Computed values

Calculations on NiUBa₂O₆ (Fm3̄m, #225) with r²SCAN yield a cell volume per atom of 14 Å³ per atom.
With PBEsol, we obtain for Ag₈Ni (I4/mmm, #139) a cell volume per atom of 16 Å³ per atom.
With MACE-MPA-0 (machine-learned potential), we obtain for ZnHg3Te4 (P-43m) a cell volume per atom of 35 Å³ per atom.
With rVV10, we obtain for C₁₂H₂₄N₂Te₂ (P1̄, #2) a cell volume per atom of 10 Å³ per atom.
Calculations on LiKRbP (P2₁/m, #11) with MVS yield a theoretical min. direct gap of 1.877 eV.
Calculations on AlGa₆N₂As₅ (Cm, #8) with GFN1-xTB (tight binding) yield a cell volume per atom of 20 Å³ per atom.
Calculations on Zn₂MgS₃ (C222, #21) with LDA (remark: doubtful: it includes the strain energy of another functional's geometry) yield a ΔE relative to the I4̄m2 configuration of 2.218 meV/atom.
Calculations on HgCd₅S₃Te₃ (Cm, #8) (+1.6% biaxial strain in the (001) plane) with PBEsol yield a theoretical min. direct gap of 0.262 eV.